First-principles data

| crystal | space group | case | functional | result |
|---|---|---|---|---|
| WCoCu | #44 | - | r2SCAN | volume 12.4 Å³ per atom |
| Cd3STe2 | #44 | -2% biaxial strain parallel to (001) | HSE06 | lattice parameter along the a axis 4.389 Å; length of lattice vector b 13.20 Å; lattice parameter c 6.481 Å; calculated density 5.526 g cm⁻³; average nearest-neighbor distance 2.641 Å; minimum first-shell coordination distance d_min of Te 2.810 Å |